rev-vdW-DF2 predicts that *CH2C(O)CHCC → *CHC(O)CHCC + *H over Rh(100) (remark: this method missed its lab check) has an activation barrier from the adsorbed reactant of 0.93 eV.
RPBE//rev-vdW-DF2 predicts that the reaction Cu(P(CH3)3)(Cp)* → Cu(P(CH3)3)* + (Cp)* on Al-terminated θ-CuAl2(001) precovered with 3.3 (Cp) per nm² (lateral cell area: 1.83 nm²) (remark: the barrier may be far too high, as the path may not begin at the reactant's lowest pose; the surface itself rearranges; the layer rearranges into a higher form than its reference, and a lower one may exist; the search may have missed a lower arrangement of the layer; the reactant is unbound in this method, so this means little) has an activation barrier from the adsorbed reactant of 1.84 eV.
optB88-vdW//rev-vdW-DF2 predicts that the reaction Sc(N(CH3)2)3* → Sc(CH3NCH2)(N(CH3)2)2* + H* on Al/Sc-terminated Al3Sc(111) precovered with 10.3 Sc per nm² (lateral cell area: 2.03 nm²) (remark: the same calculation in rev-vdW-DF2 missed its lab check on clean surfaces' barriers; the program warned about an electronic state) has an activation barrier from the adsorbed reactant of 0.47 eV, an energy of the transition state relative to the gas-phase reactant of -4.24 eV and an energy of the transition state less that on the clean surface, both relative to the gas of -2.12 eV.
RPBE//rev-vdW-DF2 gives the reaction N2H4* → 2 NH2* on Ru(10-15) precovered with 2.4 Me-amd per nm² (1.69 nm² cell, Me-amd: N,N'-dimethylacetamidinate) an activation barrier from the adsorbed reactant of 0.40 eV and a reverse activation barrier from the separately adsorbed products of 1.90 eV.
optB88-vdW//rev-vdW-DF2 predicts that cyclo[CH2CH2CH2CHCH]* + * → cyclo[CH2CH2CHCHCH]* + H* on RuAl(110) (Al/Ru-terminated) (remark: the same calculation in rev-vdW-DF2 missed its lab check) has an activation barrier from the adsorbed reactant of 0.38 eV and an energy of the transition state relative to the gas-phase reactant of -0.95 eV.
RPBE//rev-vdW-DF2 predicts that the cleavage of CH3N* into CH2N* and H* on Al/Cu-terminated η2-CuAl(001) (setting with b shortest and a longest) has an activation barrier from the adsorbed reactant of 0.45 eV.
RPBE//rev-vdW-DF2 predicts that *CH2CO → *CHCO + *H over Cu(111) (remark: the reactant is unbound in this method, so this means little) has an activation barrier from the adsorbed reactant of 1.08 eV.
r2SCAN+rVV10//rev-vdW-DF2 gives the reaction CCC* → C2* + C* on Al-terminated D023-ZrAl3(110) (remark: the same calculation in rev-vdW-DF2 missed its lab check; the surface itself rearranges) an activation barrier from the adsorbed reactant of 2.41 eV.
optB88-vdW//rev-vdW-DF2 gives the decomposition of surface-bound CH3CH2OH to surface-bound CH2CH2OH and H on Ir(111) with 7.8 coadsorbed Cl atoms per nm² (lateral cell area: 1.03 nm²) (remark: the same calculation in rev-vdW-DF2 missed its lab check on clean surfaces' barriers; the layer rearranges into a higher form than its reference, and a lower one may exist; the barrier may be too high, as the path starts above the reactants' lowest state; the search may have missed a lower arrangement of the layer) an activation barrier from the adsorbed reactant of 1.49 eV and a reverse activation barrier from the separately adsorbed products of 0.53 eV.
rev-vdW-DF2 predicts that the reaction Si3H8* → SiH3SiH2SiH2* + H* on Si-terminated tetragonal MoSi2(112) precovered with 5.6 I per nm² (1.24 nm² cell) (remark: this method missed its lab check on clean surfaces' barriers; the surface itself rearranges; the barrier may be far too high, as the path may not begin at the reactant's lowest pose; the layer rearranges into a higher form than its reference, and a lower one may exist; the search may have missed a lower arrangement of the layer) has an activation barrier from the adsorbed reactant of 1.16 eV.
RPBE//rev-vdW-DF2 gives dissociation of adsorbed Si2H6 into SiH3SiH2* and H* on Si-terminated Mo3Si(110) bearing 3.0 CO per nm² (lateral cell area: 1.35 nm²) (remark: an adsorbate has partly split; the saddle has no imaginary mode on a rigid slab) an activation barrier from the adsorbed reactant of 0.06 eV and a reverse activation barrier from the separately adsorbed products of 0.39 eV.
RPBE//rev-vdW-DF2 gives the reaction Mo(PhEt)2* → Mo(PhEt)* + PhEt* on Mo(110) precovered with 9.1 NH per nm² (1.75 nm² cell, PhEt: ethylbenzene) (remark: the program warned about an electronic state; the layer has a lower arrangement that the search missed; the path may rise further; only an estimate, as no saddle converged; the reactant is unbound in this method, so this means little) an activation barrier from the adsorbed reactant of 3.09 eV.